Relaxed structures from a DFT study of an adlayer of atomic C on Al/Cu-terminated η2-CuAl(001) (axes b < c < a)

They can include metastable forms and reference structures, such as a clean host or a free molecule. Learned potentials proposed many of the starting structures, and made any amorphous part.

A slab (Al60CCu55), relaxed in rev-vdW-DF2 with the first 80 atoms held:
116
Lattice="11.861 0 0 -5.7262 10.3872 0 0 0 25" pbc="T T F"
Al 3.222 1.439 6
Cu 5.719 1.651 6.026
Al -0.295 3.516 6
Cu 2.202 3.728 6.026
Al 8.048 5.594 6
Cu -1.315 5.806 6.026
Al 4.531 7.671 6
Cu 7.028 7.883 6.026
Al 1.013 9.749 6
Cu 3.511 9.961 6.026
Al 8.217 1.863 6.053
Al 4.699 3.94 6.053
Al 1.182 6.018 6.053
Al -2.335 8.095 6.053
Al 6.008 10.173 6.053
Cu 1.074 1.818 7.314
Cu 9.417 3.895 7.314
Cu 5.9 5.973 7.314
Cu 2.382 8.05 7.314
Cu -1.135 10.128 7.314
Cu 10.333 1.429 7.399
Cu 6.815 3.507 7.399
Cu 3.298 5.584 7.399
Cu -0.219 7.662 7.399
Cu -3.737 9.739 7.399
Al 5.745 1.694 8.638
Al 2.228 3.772 8.638
Al -1.29 5.849 8.638
Al 7.054 7.926 8.638
Al 3.536 10.004 8.638
Al 2.954 0.985 8.86
Al -0.563 3.063 8.86
Al 7.78 5.14 8.86
Al 4.263 7.217 8.86
Al 0.745 9.295 8.86
Al 0.163 0.276 9.083
Al 8.507 2.353 9.083
Al 4.989 4.431 9.083
Al 1.472 6.508 9.083
Al -2.046 8.586 9.083
Cu 7.436 0.541 10.321
Cu 3.919 2.618 10.321
Cu 0.401 4.696 10.321
Cu -3.116 6.773 10.321
Cu 5.227 8.851 10.321
Cu 4.834 0.152 10.406
Cu 1.317 2.229 10.406
Cu -2.201 4.307 10.406
Cu 6.143 6.384 10.406
Cu 2.625 8.462 10.406
Al 9.552 0.107 11.668
Cu 0.189 0.319 11.694
Al 2.686 0.531 11.72
Al 6.035 2.185 11.668
Cu 8.532 2.397 11.694
Al -0.832 2.608 11.72
Al 2.517 4.262 11.668
Cu 5.015 4.474 11.694
Al 7.512 4.686 11.72
Al -1 6.34 11.668
Cu 1.497 6.551 11.694
Al 3.995 6.763 11.72
Al -4.518 8.417 11.668
Cu -2.02 8.629 11.694
Al 0.477 8.841 11.72
Cu 7.404 0.486 12.982
Cu 3.886 2.564 12.982
Cu 0.369 4.641 12.982
Cu -3.148 6.718 12.982
Cu 5.195 8.796 12.982
Cu 4.802 0.097 13.067
Cu 1.284 2.175 13.067
Cu -2.233 4.252 13.067
Cu 6.111 6.33 13.067
Cu 2.593 8.407 13.067
Al 0.214 0.362 14.305
Al 8.557 2.44 14.305
Al 5.04 4.517 14.305
Al 1.523 6.595 14.305
Al -1.995 8.672 14.305
Al 2.248 3.864 14.524
Al -1.235 5.917 14.528
Al 7.087 8.007 14.527
Al 3.607 10.066 14.524
Al 5.726 1.663 14.583
Al 2.931 1.033 14.748
Al 0.798 9.297 14.748
Al -0.549 3.104 14.774
Al 7.831 5.227 14.751
Al 4.293 7.25 14.774
Cu 6.745 3.386 15.795
Cu 7.667 0.918 16.024
Cu 4.137 3.003 16.024
Cu -0.311 7.529 16.092
Cu -3.809 9.595 16.092
Cu 10.19 1.297 16.152
Cu 0.646 5.121 16.203
Cu 3.251 5.395 16.152
Cu -2.884 7.166 16.19
Cu 5.481 9.271 16.203
Al 0.604 0.996 17.117
Al 1.889 7.242 17.117
Al -1.625 9.298 17.166
Cu 3.158 1.158 17.274
Cu -0.554 3.189 17.3
Al 2.001 3.365 17.302
Cu 7.835 5.234 17.327
Al -1.565 5.398 17.283
Cu 4.369 7.287 17.299
Al 6.791 7.468 17.283
Cu 0.798 9.557 17.274
Al 3.289 9.61 17.302
Al 8.69 2.901 17.466
Al 5.379 4.856 17.466
Al 5.775 1.745 17.576
C 6.803 3.486 17.956

A slab (Al60C3Cu55), relaxed in rev-vdW-DF2 with the first 80 atoms held:
118
Lattice="11.861 0 0 -5.7262 10.3872 0 0 0 25" pbc="T T F"
Al 3.222 1.439 6
Cu 5.719 1.651 6.026
Al -0.295 3.516 6
Cu 2.202 3.728 6.026
Al 8.048 5.594 6
Cu -1.315 5.806 6.026
Al 4.531 7.671 6
Cu 7.028 7.883 6.026
Al 1.013 9.749 6
Cu 3.511 9.961 6.026
Al 8.217 1.863 6.053
Al 4.699 3.94 6.053
Al 1.182 6.018 6.053
Al -2.335 8.095 6.053
Al 6.008 10.173 6.053
Cu 1.074 1.818 7.314
Cu 9.417 3.895 7.314
Cu 5.9 5.973 7.314
Cu 2.382 8.05 7.314
Cu -1.135 10.128 7.314
Cu 10.333 1.429 7.399
Cu 6.815 3.507 7.399
Cu 3.298 5.584 7.399
Cu -0.219 7.662 7.399
Cu -3.737 9.739 7.399
Al 5.745 1.694 8.638
Al 2.228 3.772 8.638
Al -1.29 5.849 8.638
Al 7.054 7.926 8.638
Al 3.536 10.004 8.638
Al 2.954 0.985 8.86
Al -0.563 3.063 8.86
Al 7.78 5.14 8.86
Al 4.263 7.217 8.86
Al 0.745 9.295 8.86
Al 0.163 0.276 9.083
Al 8.507 2.353 9.083
Al 4.989 4.431 9.083
Al 1.472 6.508 9.083
Al -2.046 8.586 9.083
Cu 7.436 0.541 10.321
Cu 3.919 2.618 10.321
Cu 0.401 4.696 10.321
Cu -3.116 6.773 10.321
Cu 5.227 8.851 10.321
Cu 4.834 0.152 10.406
Cu 1.317 2.229 10.406
Cu -2.201 4.307 10.406
Cu 6.143 6.384 10.406
Cu 2.625 8.462 10.406
Al 9.552 0.107 11.668
Cu 0.189 0.319 11.694
Al 2.686 0.531 11.72
Al 6.035 2.185 11.668
Cu 8.532 2.397 11.694
Al -0.832 2.608 11.72
Al 2.517 4.262 11.668
Cu 5.015 4.474 11.694
Al 7.512 4.686 11.72
Al -1 6.34 11.668
Cu 1.497 6.551 11.694
Al 3.995 6.763 11.72
Al -4.518 8.417 11.668
Cu -2.02 8.629 11.694
Al 0.477 8.841 11.72
Cu 7.404 0.486 12.982
Cu 3.886 2.564 12.982
Cu 0.369 4.641 12.982
Cu -3.148 6.718 12.982
Cu 5.195 8.796 12.982
Cu 4.802 0.097 13.067
Cu 1.284 2.175 13.067
Cu -2.233 4.252 13.067
Cu 6.111 6.33 13.067
Cu 2.593 8.407 13.067
Al 0.214 0.362 14.305
Al 8.557 2.44 14.305
Al 5.04 4.517 14.305
Al 1.523 6.595 14.305
Al -1.995 8.672 14.305
Al 2.267 3.873 14.507
Al -1.251 5.918 14.537
Al 7.089 7.997 14.513
Al 3.609 10.001 14.539
Al 5.71 1.682 14.588
Al 0.763 9.284 14.725
Al 2.931 1.036 14.78
Al -0.529 3.133 14.758
Al 7.828 5.205 14.764
Al 4.31 7.225 14.764
Cu 7.682 0.876 15.883
Cu 6.729 3.367 15.876
Cu 10.247 1.311 15.996
Cu 4.147 3.007 16.066
Cu -0.32 7.531 16.09
Cu -3.847 9.569 16.055
Cu 0.64 5.103 16.187
Cu 3.237 5.405 16.15
Cu 5.44 9.277 16.21
Cu -2.892 7.152 16.264
Al 0.57 0.963 17.147
Al 1.878 7.294 17.112
Cu 3.092 1.123 17.304
Cu -0.613 3.166 17.292
Al 1.973 3.338 17.289
Al -1.522 5.403 17.325
Cu 4.334 7.313 17.322
Al 6.756 7.455 17.27
Al -1.754 9.16 17.325
Cu 0.704 9.621 17.296
Cu 7.891 5.179 17.372
Al 5.349 4.912 17.488
Al 3.378 9.634 17.565
Al 8.653 2.682 17.683
C 4.811 0.405 17.907
C 7.975 0.759 17.956
C 6.779 3.609 17.983
Al 6.219 1.711 18.086

A slab (Al60C3Cu55), relaxed in rev-vdW-DF2 with the first 80 atoms held:
118
Lattice="11.861 0 0 -5.7262 10.3872 0 0 0 25" pbc="T T F"
Al 3.222 1.439 6
Cu 5.719 1.651 6.026
Al -0.295 3.516 6
Cu 2.202 3.728 6.026
Al 8.048 5.594 6
Cu -1.315 5.806 6.026
Al 4.531 7.671 6
Cu 7.028 7.883 6.026
Al 1.013 9.749 6
Cu 3.511 9.961 6.026
Al 8.217 1.863 6.053
Al 4.699 3.94 6.053
Al 1.182 6.018 6.053
Al -2.335 8.095 6.053
Al 6.008 10.173 6.053
Cu 1.074 1.818 7.314
Cu 9.417 3.895 7.314
Cu 5.9 5.973 7.314
Cu 2.382 8.05 7.314
Cu -1.135 10.128 7.314
Cu 10.333 1.429 7.399
Cu 6.815 3.507 7.399
Cu 3.298 5.584 7.399
Cu -0.219 7.662 7.399
Cu -3.737 9.739 7.399
Al 5.745 1.694 8.638
Al 2.228 3.772 8.638
Al -1.29 5.849 8.638
Al 7.054 7.926 8.638
Al 3.536 10.004 8.638
Al 2.954 0.985 8.86
Al -0.563 3.063 8.86
Al 7.78 5.14 8.86
Al 4.263 7.217 8.86
Al 0.745 9.295 8.86
Al 0.163 0.276 9.083
Al 8.507 2.353 9.083
Al 4.989 4.431 9.083
Al 1.472 6.508 9.083
Al -2.046 8.586 9.083
Cu 7.436 0.541 10.321
Cu 3.919 2.618 10.321
Cu 0.401 4.696 10.321
Cu -3.116 6.773 10.321
Cu 5.227 8.851 10.321
Cu 4.834 0.152 10.406
Cu 1.317 2.229 10.406
Cu -2.201 4.307 10.406
Cu 6.143 6.384 10.406
Cu 2.625 8.462 10.406
Al 9.552 0.107 11.668
Cu 0.189 0.319 11.694
Al 2.686 0.531 11.72
Al 6.035 2.185 11.668
Cu 8.532 2.397 11.694
Al -0.832 2.608 11.72
Al 2.517 4.262 11.668
Cu 5.015 4.474 11.694
Al 7.512 4.686 11.72
Al -1 6.34 11.668
Cu 1.497 6.551 11.694
Al 3.995 6.763 11.72
Al -4.518 8.417 11.668
Cu -2.02 8.629 11.694
Al 0.477 8.841 11.72
Cu 7.404 0.486 12.982
Cu 3.886 2.564 12.982
Cu 0.369 4.641 12.982
Cu -3.148 6.718 12.982
Cu 5.195 8.796 12.982
Cu 4.802 0.097 13.067
Cu 1.284 2.175 13.067
Cu -2.233 4.252 13.067
Cu 6.111 6.33 13.067
Cu 2.593 8.407 13.067
Al 0.214 0.362 14.305
Al 8.557 2.44 14.305
Al 5.04 4.517 14.305
Al 1.523 6.595 14.305
Al -1.995 8.672 14.305
Al 2.295 3.888 14.508
Al 3.606 10.119 14.508
Al 5.719 1.651 14.606
Al -1.267 5.808 14.58
Al 7.007 7.927 14.579
Al 2.937 1.069 14.739
Al 7.803 5.179 14.713
Al 0.827 9.32 14.739
Al -0.517 3.041 14.77
Al 4.222 7.247 14.769
Cu 6.74 3.379 15.818
Cu -0.365 7.574 15.853
Cu -3.743 9.569 15.853
Cu -2.939 7.074 15.99
Cu 7.655 0.859 16.099
Cu 4.092 2.964 16.099
Cu 0.649 5.07 16.109
Cu 5.435 9.248 16.109
Cu 10.27 1.261 16.284
Cu 3.181 5.447 16.283
Al 1.843 3.16 17.169
Al 3.187 9.373 17.17
Cu -0.745 3.411 17.284
Cu 4.654 7.227 17.284
Cu 3.276 0.955 17.356
Cu 7.896 5.336 17.387
Cu 0.564 9.562 17.356
Al 0.66 0.669 17.509
Al 8.668 2.876 17.491
Al 5.37 4.826 17.49
Al 1.577 7.134 17.507
Al 5.804 1.794 17.636
Al -1.298 5.916 17.618
Al 7.115 7.952 17.618
Al -1.892 8.845 17.786
C 6.85 3.566 17.964
C -0.296 7.697 18.005
C -3.668 9.689 18.005

A slab (Al60C3Cu55), relaxed in rev-vdW-DF2 with the first 80 atoms held:
118
Lattice="11.861 0 0 -5.7262 10.3872 0 0 0 25" pbc="T T F"
Al 3.222 1.439 6
Cu 5.719 1.651 6.026
Al -0.295 3.516 6
Cu 2.202 3.728 6.026
Al 8.048 5.594 6
Cu -1.315 5.806 6.026
Al 4.531 7.671 6
Cu 7.028 7.883 6.026
Al 1.013 9.749 6
Cu 3.511 9.961 6.026
Al 8.217 1.863 6.053
Al 4.699 3.94 6.053
Al 1.182 6.018 6.053
Al -2.335 8.095 6.053
Al 6.008 10.173 6.053
Cu 1.074 1.818 7.314
Cu 9.417 3.895 7.314
Cu 5.9 5.973 7.314
Cu 2.382 8.05 7.314
Cu -1.135 10.128 7.314
Cu 10.333 1.429 7.399
Cu 6.815 3.507 7.399
Cu 3.298 5.584 7.399
Cu -0.219 7.662 7.399
Cu -3.737 9.739 7.399
Al 5.745 1.694 8.638
Al 2.228 3.772 8.638
Al -1.29 5.849 8.638
Al 7.054 7.926 8.638
Al 3.536 10.004 8.638
Al 2.954 0.985 8.86
Al -0.563 3.063 8.86
Al 7.78 5.14 8.86
Al 4.263 7.217 8.86
Al 0.745 9.295 8.86
Al 0.163 0.276 9.083
Al 8.507 2.353 9.083
Al 4.989 4.431 9.083
Al 1.472 6.508 9.083
Al -2.046 8.586 9.083
Cu 7.436 0.541 10.321
Cu 3.919 2.618 10.321
Cu 0.401 4.696 10.321
Cu -3.116 6.773 10.321
Cu 5.227 8.851 10.321
Cu 4.834 0.152 10.406
Cu 1.317 2.229 10.406
Cu -2.201 4.307 10.406
Cu 6.143 6.384 10.406
Cu 2.625 8.462 10.406
Al 9.552 0.107 11.668
Cu 0.189 0.319 11.694
Al 2.686 0.531 11.72
Al 6.035 2.185 11.668
Cu 8.532 2.397 11.694
Al -0.832 2.608 11.72
Al 2.517 4.262 11.668
Cu 5.015 4.474 11.694
Al 7.512 4.686 11.72
Al -1 6.34 11.668
Cu 1.497 6.551 11.694
Al 3.995 6.763 11.72
Al -4.518 8.417 11.668
Cu -2.02 8.629 11.694
Al 0.477 8.841 11.72
Cu 7.404 0.486 12.982
Cu 3.886 2.564 12.982
Cu 0.369 4.641 12.982
Cu -3.148 6.718 12.982
Cu 5.195 8.796 12.982
Cu 4.802 0.097 13.067
Cu 1.284 2.175 13.067
Cu -2.233 4.252 13.067
Cu 6.111 6.33 13.067
Cu 2.593 8.407 13.067
Al 0.214 0.362 14.305
Al 8.557 2.44 14.305
Al 5.04 4.517 14.305
Al 1.523 6.595 14.305
Al -1.995 8.672 14.305
Al 2.244 3.901 14.478
Al -1.262 5.92 14.529
Al 7.089 7.986 14.51
Al 3.636 9.995 14.519
Al 2.815 1.033 14.669
Al 0.824 9.214 14.656
Al -0.535 3.136 14.751
Al 7.796 5.155 14.757
Al 4.312 7.22 14.76
Al 5.358 1.098 15.516
Cu 6.664 3.252 15.81
Cu 7.767 0.851 15.861
Cu 10.284 1.297 15.978
Cu 4.047 3.082 15.987
Cu 3.206 5.43 16.139
Cu -0.31 7.515 16.085
Cu -3.864 9.552 16.06
Cu 0.618 5.104 16.175
Cu -2.892 7.137 16.247
Cu 5.444 9.246 16.199
Al 1.881 7.268 17.14
Al 0.556 0.936 17.169
Cu 3.032 1.149 17.188
Al -1.722 9.197 17.24
Cu 0.808 9.557 17.24
Cu -0.616 3.156 17.288
Al 1.929 3.353 17.278
Al -1.53 5.391 17.322
Cu 4.343 7.285 17.326
Al 6.758 7.425 17.263
Al 5.361 4.866 17.423
Cu 7.89 5.152 17.351
C 4.896 0.517 17.522
Al 8.678 2.66 17.616
Al 3.424 9.616 17.583
C 8.016 0.726 17.989
C 6.805 3.588 17.959
Al 6.303 1.698 18.144

A slab (Al60C3Cu55), relaxed in rev-vdW-DF2 with the first 80 atoms held:
118
Lattice="11.861 0 0 -5.7262 10.3872 0 0 0 25" pbc="T T F"
Al 3.222 1.439 6
Cu 5.719 1.651 6.026
Al -0.295 3.516 6
Cu 2.202 3.728 6.026
Al 8.048 5.594 6
Cu -1.315 5.806 6.026
Al 4.531 7.671 6
Cu 7.028 7.883 6.026
Al 1.013 9.749 6
Cu 3.511 9.961 6.026
Al 8.217 1.863 6.053
Al 4.699 3.94 6.053
Al 1.182 6.018 6.053
Al -2.335 8.095 6.053
Al 6.008 10.173 6.053
Cu 1.074 1.818 7.314
Cu 9.417 3.895 7.314
Cu 5.9 5.973 7.314
Cu 2.382 8.05 7.314
Cu -1.135 10.128 7.314
Cu 10.333 1.429 7.399
Cu 6.815 3.507 7.399
Cu 3.298 5.584 7.399
Cu -0.219 7.662 7.399
Cu -3.737 9.739 7.399
Al 5.745 1.694 8.638
Al 2.228 3.772 8.638
Al -1.29 5.849 8.638
Al 7.054 7.926 8.638
Al 3.536 10.004 8.638
Al 2.954 0.985 8.86
Al -0.563 3.063 8.86
Al 7.78 5.14 8.86
Al 4.263 7.217 8.86
Al 0.745 9.295 8.86
Al 0.163 0.276 9.083
Al 8.507 2.353 9.083
Al 4.989 4.431 9.083
Al 1.472 6.508 9.083
Al -2.046 8.586 9.083
Cu 7.436 0.541 10.321
Cu 3.919 2.618 10.321
Cu 0.401 4.696 10.321
Cu -3.116 6.773 10.321
Cu 5.227 8.851 10.321
Cu 4.834 0.152 10.406
Cu 1.317 2.229 10.406
Cu -2.201 4.307 10.406
Cu 6.143 6.384 10.406
Cu 2.625 8.462 10.406
Al 9.552 0.107 11.668
Cu 0.189 0.319 11.694
Al 2.686 0.531 11.72
Al 6.035 2.185 11.668
Cu 8.532 2.397 11.694
Al -0.832 2.608 11.72
Al 2.517 4.262 11.668
Cu 5.015 4.474 11.694
Al 7.512 4.686 11.72
Al -1 6.34 11.668
Cu 1.497 6.551 11.694
Al 3.995 6.763 11.72
Al -4.518 8.417 11.668
Cu -2.02 8.629 11.694
Al 0.477 8.841 11.72
Cu 7.404 0.486 12.982
Cu 3.886 2.564 12.982
Cu 0.369 4.641 12.982
Cu -3.148 6.718 12.982
Cu 5.195 8.796 12.982
Cu 4.802 0.097 13.067
Cu 1.284 2.175 13.067
Cu -2.233 4.252 13.067
Cu 6.111 6.33 13.067
Cu 2.593 8.407 13.067
Al 0.214 0.362 14.305
Al 8.557 2.44 14.305
Al 5.04 4.517 14.305
Al 1.523 6.595 14.305
Al -1.995 8.672 14.305
Al 5.787 1.765 14.53
Al 2.281 3.866 14.522
Al 3.593 10.097 14.522
Al -1.249 5.815 14.554
Al 7.004 7.945 14.554
Al 7.765 5.115 14.703
Al 2.998 1.065 14.75
Al -0.506 3.056 14.782
Al 4.23 7.265 14.782
Al 0.793 9.372 14.75
Cu -2.936 7.077 15.833
Cu -0.327 7.557 15.858
Cu -3.776 9.594 15.858
Cu 6.726 3.357 16.1
Cu 0.596 5.091 16.12
Cu 5.479 9.212 16.12
Cu 7.678 0.894 16.185
Cu 10.341 1.224 16.183
Cu 4.111 3.001 16.185
Cu 3.114 5.493 16.183
Al 8.908 2.984 17.191
Al 5.347 5.088 17.191
Cu 3.137 0.951 17.345
Cu -0.55 3.297 17.346
Al 1.915 3.278 17.253
Cu 7.842 5.244 17.281
Cu 4.461 7.343 17.346
Cu 0.627 9.44 17.345
Al 3.254 9.492 17.253
Al 5.545 1.356 17.355
Al 0.605 0.768 17.518
Al 1.69 7.133 17.519
Al -1.279 5.955 17.746
Al 7.142 7.987 17.746
C -3.087 6.823 17.895
C -0.186 7.695 17.977
Al -2.058 8.564 17.965
C -3.724 9.784 17.977

A slab (Al60C5Cu55), relaxed in rev-vdW-DF2 with the first 80 atoms held:
120
Lattice="11.861 0 0 -5.7262 10.3872 0 0 0 25" pbc="T T F"
Al 3.222 1.439 6
Cu 5.719 1.651 6.026
Al -0.295 3.516 6
Cu 2.202 3.728 6.026
Al 8.048 5.594 6
Cu -1.315 5.806 6.026
Al 4.531 7.671 6
Cu 7.028 7.883 6.026
Al 1.013 9.749 6
Cu 3.511 9.961 6.026
Al 8.217 1.863 6.053
Al 4.699 3.94 6.053
Al 1.182 6.018 6.053
Al -2.335 8.095 6.053
Al 6.008 10.173 6.053
Cu 1.074 1.818 7.314
Cu 9.417 3.895 7.314
Cu 5.9 5.973 7.314
Cu 2.382 8.05 7.314
Cu -1.135 10.128 7.314
Cu 10.333 1.429 7.399
Cu 6.815 3.507 7.399
Cu 3.298 5.584 7.399
Cu -0.219 7.662 7.399
Cu -3.737 9.739 7.399
Al 5.745 1.694 8.638
Al 2.228 3.772 8.638
Al -1.29 5.849 8.638
Al 7.054 7.926 8.638
Al 3.536 10.004 8.638
Al 2.954 0.985 8.86
Al -0.563 3.063 8.86
Al 7.78 5.14 8.86
Al 4.263 7.217 8.86
Al 0.745 9.295 8.86
Al 0.163 0.276 9.083
Al 8.507 2.353 9.083
Al 4.989 4.431 9.083
Al 1.472 6.508 9.083
Al -2.046 8.586 9.083
Cu 7.436 0.541 10.321
Cu 3.919 2.618 10.321
Cu 0.401 4.696 10.321
Cu -3.116 6.773 10.321
Cu 5.227 8.851 10.321
Cu 4.834 0.152 10.406
Cu 1.317 2.229 10.406
Cu -2.201 4.307 10.406
Cu 6.143 6.384 10.406
Cu 2.625 8.462 10.406
Al 9.552 0.107 11.668
Cu 0.189 0.319 11.694
Al 2.686 0.531 11.72
Al 6.035 2.185 11.668
Cu 8.532 2.397 11.694
Al -0.832 2.608 11.72
Al 2.517 4.262 11.668
Cu 5.015 4.474 11.694
Al 7.512 4.686 11.72
Al -1 6.34 11.668
Cu 1.497 6.551 11.694
Al 3.995 6.763 11.72
Al -4.518 8.417 11.668
Cu -2.02 8.629 11.694
Al 0.477 8.841 11.72
Cu 7.404 0.486 12.982
Cu 3.886 2.564 12.982
Cu 0.369 4.641 12.982
Cu -3.148 6.718 12.982
Cu 5.195 8.796 12.982
Cu 4.802 0.097 13.067
Cu 1.284 2.175 13.067
Cu -2.233 4.252 13.067
Cu 6.111 6.33 13.067
Cu 2.593 8.407 13.067
Al 0.214 0.362 14.305
Al 8.557 2.44 14.305
Al 5.04 4.517 14.305
Al 1.523 6.595 14.305
Al -1.995 8.672 14.305
Al 7.088 7.939 14.51
Al 3.568 10.069 14.513
Al 2.264 3.865 14.561
Al 2.867 1.003 14.691
Al -0.486 3.103 14.725
Al 7.784 5.207 14.725
Al -1.366 5.799 14.676
Al 4.248 7.197 14.711
Al 0.861 9.3 14.673
Al 5.552 1.435 15.018
Cu 6.771 3.375 15.832
Cu -0.298 7.587 15.789
Cu 5.381 9.159 15.839
Cu 7.772 0.801 15.996
Cu 10.308 1.391 16.037
Cu -3.773 9.515 15.997
Cu 0.596 5.155 16.139
Cu 3.232 5.462 16.191
Cu -2.999 7.147 16.173
Cu 3.894 3 16.278
C 4.601 1.104 16.889
Al -1.358 9.478 17.063
Al 1.346 3.115 17.188
Cu -1.159 3.718 17.163
Cu 2.636 1.074 17.329
Al 1.69 7.228 17.332
Al 5.52 5.027 17.416
Cu 4.258 7.389 17.376
Al 0.289 0.327 17.515
Cu 8.231 5.149 17.458
Al 6.779 7.655 17.51
Al 8.613 2.576 17.82
Al -1.195 6.245 17.772
Al 3.592 9.839 17.763
Al 6.167 1.78 17.903
C 6.865 3.657 17.913
C -0.182 7.992 17.901
C 5.395 9.04 18.021
C 7.865 0.723 18.151
Cu 1.047 9.479 18.285

A slab (Al60C5Cu55), relaxed in rev-vdW-DF2 with the first 80 atoms held:
120
Lattice="11.861 0 0 -5.7262 10.3872 0 0 0 25" pbc="T T F"
Al 3.222 1.439 6
Cu 5.719 1.651 6.026
Al -0.295 3.516 6
Cu 2.202 3.728 6.026
Al 8.048 5.594 6
Cu -1.315 5.806 6.026
Al 4.531 7.671 6
Cu 7.028 7.883 6.026
Al 1.013 9.749 6
Cu 3.511 9.961 6.026
Al 8.217 1.863 6.053
Al 4.699 3.94 6.053
Al 1.182 6.018 6.053
Al -2.335 8.095 6.053
Al 6.008 10.173 6.053
Cu 1.074 1.818 7.314
Cu 9.417 3.895 7.314
Cu 5.9 5.973 7.314
Cu 2.382 8.05 7.314
Cu -1.135 10.128 7.314
Cu 10.333 1.429 7.399
Cu 6.815 3.507 7.399
Cu 3.298 5.584 7.399
Cu -0.219 7.662 7.399
Cu -3.737 9.739 7.399
Al 5.745 1.694 8.638
Al 2.228 3.772 8.638
Al -1.29 5.849 8.638
Al 7.054 7.926 8.638
Al 3.536 10.004 8.638
Al 2.954 0.985 8.86
Al -0.563 3.063 8.86
Al 7.78 5.14 8.86
Al 4.263 7.217 8.86
Al 0.745 9.295 8.86
Al 0.163 0.276 9.083
Al 8.507 2.353 9.083
Al 4.989 4.431 9.083
Al 1.472 6.508 9.083
Al -2.046 8.586 9.083
Cu 7.436 0.541 10.321
Cu 3.919 2.618 10.321
Cu 0.401 4.696 10.321
Cu -3.116 6.773 10.321
Cu 5.227 8.851 10.321
Cu 4.834 0.152 10.406
Cu 1.317 2.229 10.406
Cu -2.201 4.307 10.406
Cu 6.143 6.384 10.406
Cu 2.625 8.462 10.406
Al 9.552 0.107 11.668
Cu 0.189 0.319 11.694
Al 2.686 0.531 11.72
Al 6.035 2.185 11.668
Cu 8.532 2.397 11.694
Al -0.832 2.608 11.72
Al 2.517 4.262 11.668
Cu 5.015 4.474 11.694
Al 7.512 4.686 11.72
Al -1 6.34 11.668
Cu 1.497 6.551 11.694
Al 3.995 6.763 11.72
Al -4.518 8.417 11.668
Cu -2.02 8.629 11.694
Al 0.477 8.841 11.72
Cu 7.404 0.486 12.982
Cu 3.886 2.564 12.982
Cu 0.369 4.641 12.982
Cu -3.148 6.718 12.982
Cu 5.195 8.796 12.982
Cu 4.802 0.097 13.067
Cu 1.284 2.175 13.067
Cu -2.233 4.252 13.067
Cu 6.111 6.33 13.067
Cu 2.593 8.407 13.067
Al 0.214 0.362 14.305
Al 8.557 2.44 14.305
Al 5.04 4.517 14.305
Al 1.523 6.595 14.305
Al -1.995 8.672 14.305
Al 2.304 3.876 14.536
Al 7.017 7.957 14.546
Al 5.74 1.759 14.562
Al -1.252 5.824 14.562
Al 3.555 9.964 14.579
Al -0.483 3.095 14.744
Al 7.773 5.118 14.702
Al 0.742 9.325 14.687
Al 2.964 1.082 14.769
Al 4.249 7.206 14.775
Cu -2.961 7.052 15.842
Cu 7.614 0.821 15.882
Cu 10.332 1.264 15.895
Cu -0.325 7.574 15.898
Cu -3.829 9.624 15.918
Cu 6.776 3.383 16.088
Cu 5.438 9.192 16.06
Cu 0.545 5.024 16.168
Cu 3.125 5.483 16.233
Cu 4.179 2.998 16.287
Al 5.523 5.332 17.092
Al 1.864 3.218 17.216
Cu 3.108 0.972 17.396
Cu -0.77 3.286 17.409
Cu 8.232 4.892 17.386
Cu 4.261 7.543 17.38
Al 5.654 1.369 17.499
Al 1.675 7.17 17.475
Al 0.555 0.808 17.844
Al 8.683 2.321 17.806
Al -1.269 5.996 17.774
Al 7.082 7.934 17.752
Al 3.536 10.062 17.81
C -3.145 6.766 17.856
C 7.49 0.697 17.971
C 10.507 1.325 17.954
C -0.23 7.743 18.002
Al -2.134 8.538 17.982
C -3.786 9.751 18.015
Cu 0.711 9.436 18.143
